Calculated properties

SnS2 (Pa-3) by r²SCAN+D3(BJ) (remark: doubtful: it includes the strain energy of another functional's geometry) -> relative total energy (Fd-3m phase taken as zero) 237.8 meV atom⁻¹